optB86b-vdW gives a bilayer of BiTeBr (Br-Bi-Te from the bottom) on BiTeBr (Te-Bi-Br from the bottom) midway between AbC AbC and AbC BcA stacking (stacking order: bottom → top, anions: uppercase) (remark: not checked against measurements; sensitive to the choice of valence shells) a bilayer energy minus that of the AbC AbC stacking sequence of 20.55 meV per unit cell and an interlayer spacing d (between the facing atomic planes) of 3.107 Å. rev-vdW-DF2 predicts that AbC/BcA-stacked HfSSe over HfSe2 (S, Hf and Se planes from the bottom up) (sites labeled bottom to top, uppercase for anions and lowercase for cations, strained to the same lattice parameter) (remark: not checked against measurements; sensitive to the choice of valence shells) has a bilayer energy minus that of the AbC AbC stacking sequence of 28.51 meV per unit cell and an interlayer spacing d (between the facing atomic planes) of 3.139 Å.